Crystal  Symmetry  Theory  Remark  Formation energy from the elements [eV per atom]  lab value
Ba2Nb2Se2OF2  I4/mmm  GAM  -  -1.9  -
Ta2Mo2CN3  Pmm2  AM05  doubtful: it includes the strain energy of another functional's geometry  -0.8  -
YTi2N3  I4/mmm, no. 139  r2SCAN  -  -1.7  -
SrZnPtO4  P2/m  r2SCAN  -  -1.6  -
BaCaSnF8  Cm, no. 8  r²SCAN+D3(BJ)-ATM  -  -3.6  -
YSc2InN4  P-42m, no. 111  PBEsol  -  -1.2  -
HfAg5  P-62m, no. 189  HSE06  -  0.1  -
InGa3AsSb3  Cm, no. 8  optB88-vdW  doubtful: it includes the strain energy of another functional's geometry  0.1  -
Na2AsPS4  P1, no. 1  r²SCAN+D3(BJ)  doubtful: it includes the strain energy of another functional's geometry  -0.8  -
Mg2CuInS4  I-42m, no. 121  PET-MAD-S 1.6 (machine-learned potential)  -  -1.2  -
Ag2MgGeS2Te2  Fmm2  HSE06  -  -0.5  -
BaMgAl  I4/mmm, no. 139  vdW-DF3-opt2  -  -0.2  -
La2AgC  R-3m, no. 166  r2SCAN  -  -0.2  -
Zr2Se  P63/mmc  HSE06  -  -1.1  -
VMoN2  P312  r2SCAN  -  -0.9  -
HfTi2Ru3Al6  Imm2, no. 44  vdW-DF3-opt1  -  -0.5  -
low-temperature orthorhombic lanthanum cuprate  -  PBEsol  -  -2.6  -
Ga3Al5  Cmmm, no. 65  r2SCAN  -  0.1  -
Rb4CsH5  R-3m, no. 166  PBEsol  -  -0.2  -
TaWMo  Amm2, no. 38  r2SCAN  -  -0.1  -
Hg4Te3S  P-43m, no. 215  PET-OMat-S+D3(BJ) (machine-learned potential)  -  -0.1  -
Ta2V3Co  R-3m, no. 166  BEEF-vdW  -  -0.2  -
MnPd2Ga  Fm-3m, no. 225  PBEsol  -  -0.4  formation enthalpy -218 kJ/mol (L21)
Nb3V3Al2  I4mm  TM  doubtful: the cell isn't fully relaxed  -0.1  -
Sn9Si  R3m, no. 160  r2SCAN  -  0.1  -
Zr2N  P42/mnm, no. 136  MS-PBEl  -  -1.2  -
SrMgZnAl2  I-4m2  PBEsol  -  -0.1  -
BeCd2Se3  Cc, no. 9  PET-OMat-S (machine-learned potential)  -  -0.7  -
CaPbO2S  P4mm, no. 99  LAK  -  -1.7  -
InGaScP3  P63mc  r2SCAN  -  -0.6  -
Ca3HfZr2N6  C2/m  r2SCAN  -  -1.8  -
LiHfRhGe  F-43m, no. 216  PBEsol  -  -0.8  -